Simulation summary

Within PBE0-D3(BJ), the gas-phase reaction ScCp2Cl → ScCp2 + Cl is found to have a reactant Sc-Cl distance to the leaving group of 2.364 angstrom, a Σ(Wiberg-Mayer bond orders) to the leaving ligand of 0.77, a relaxed stretching force constant of the bond being broken of 154 N/m, a q$_{Bader}$(LG), reactant (LG = leaving group) of -0.74 e and a ΔE$_{elec}$ for dissociation into unrelaxed fragments of 512 kJ mol⁻¹.